compound & case & theory & remark & Rh–H bond length [Å] & smallest bond length d(Rh–Rh) [Å] & upper end of the Rh–Rh bond-length range [Å] & distance from surface Rh to the bonded C atom of the adsorbate [Å] \\
\hline
clean Rh(111) surface & surface Rh atom (bonded to H and 9 Rh, and to C of the adsorbate; 0.2 Å above the adsorbate-free surface's top heavy atom) beside the adsorbed product of the step OMe* → H2C=O* + H* (earlier: OMe is adsorbed alone), surface coverage 1.01 nm⁻² & r2SCAN+rVV10 & the product may have lower forms & 1.80 & 2.71 & 2.78 & 2.06 \\